a-TiO2 with a surface OH coverage of 4.1 per nm², reaction O-H* + Ti(NMe2)4 → O-Ti(NMe2)3* + HNMe2 (Ti(NMe2)4 = tetrakis(dimethylamido)titanium), 10 Pa gas pressure, 1.46 nm² cell / transition-state theory on optB88-vdW//r²SCAN+rVV10 (remark: r2SCAN+rVV10 missed its lab check on sticking probabilities; an upper limit; no saddle was found; one patch of a glass that a learned potential made) / log10 of the site-normalized net reaction rate in s⁻¹ at 150 °C, with competing channels neglected 4.2 / log10 of the site-normalized net reaction rate in s⁻¹ at 250 °C, with competing channels neglected 4.2 / log10 of the site-normalized net reaction rate in s⁻¹ at 350 °C, with competing channels neglected 4.1 / log10 of the site-normalized net reaction rate in s⁻¹ at 450 °C, with competing channels neglected 4.1
hydroxylated monoclinic ZrO2(-111), with 4.5 bridging OH per nm², reaction O-H* + Zr(NMe2)4 → O-Zr(NMe2)3* + HNMe2 (Zr(NMe2)4 = tetrakis(dimethylamido)zirconium) at a full inhibitor layer of acetic acid (bound by AcOH + OH* → C2H3O2* + H2O; 4.5 per nm²), less one molecule per cell,, 1.33 nm² cell, gas at 10 Pa / transition-state theory on rev-vdW-DF2//r²SCAN+rVV10 (remark: not checked against measurements; an unconfirmed saddle; with estimated vibrations) / log10 of the site-normalized net reaction rate in s⁻¹ at 150 °C, with competing channels neglected 3.9 / log10 of the site-normalized net reaction rate in s⁻¹ at 250 °C, with competing channels neglected 2.0 / log10 of the site-normalized net reaction rate in s⁻¹ at 350 °C, with competing channels neglected 0.5